When Mg2RhIn in P63/mmc is calculated with r2SCAN, the states at the Fermi level is 0.56 per eV per atom.
When ZnInGaS₄ in I4̄, No. 82 is calculated with GW (G0W0@r2SCAN), the calculated band gap is 3.47 eV.